First-principles data

MS0 predicts that neutral interstitial tin in Sr₃Zn₂Sn₂ [Immm, orthorhombic] (35-atom cell) has a density of states within about 0.4 eV of the Fermi level of 0.443 states/eV per atom.
HSE06 gives MgGa [P1̄, triclinic] a density of states within about 0.4 eV of the Fermi level of 0.267 states/eV per atom.
LDA gives a neutral yttrium vacancy (next to 1 Cu and 6 Pd) in Y₄Pd₃Cu [Pmm2, orthorhombic] (32-atom cell) a density of states within about 0.4 eV of the Fermi level of 0.691 states/eV per atom.
r2SCAN+SOC predicts that ZrIr₂In [I4/mmm, tetragonal] has a density of states within about 0.4 eV of the Fermi level of 0.253 states/eV per atom.